| formula | system | functional | remark | result |
|---|---|---|---|---|
| m-ZrO2 (100) slab in vacuum (P21/c, 6 cation layers) | 1×2 cell, bare | r²SCAN+rVV10 | this method missed its lab check | change from the bulk in the spacing between cation layers 1 and 2 (counted from the surface, mean of both faces) -2.2 %; change from the bulk in the spacing between cation layers 2 and 3 (counted from the surface, mean of both faces) 0.2 %; change from the bulk in the spacing between cation layers 3 and 4 (counted from the surface, mean of both faces) -0.3 % |
| free-standing (110) slab of polar orthorhombic (Pca21) HfO2 with 10 cation layers | polar axis c, bare | r²SCAN+rVV10 | this method missed its lab check | change from the bulk in the spacing between cation layers 1 and 2 (counted from the surface, mean of both faces) -17.3 %; change from the bulk in the spacing between cation layers 2 and 3 (counted from the surface, mean of both faces) 7.5 %; change from the bulk in the spacing between cation layers 3 and 4 (counted from the surface, mean of both faces) -4.8 %; change from the bulk in the spacing between cation layers 4 and 5 (counted from the surface, mean of both faces) 1.9 %; change from the bulk in the spacing between cation layers 5 and 6 (counted from the surface, mean of both faces) -2.0 % |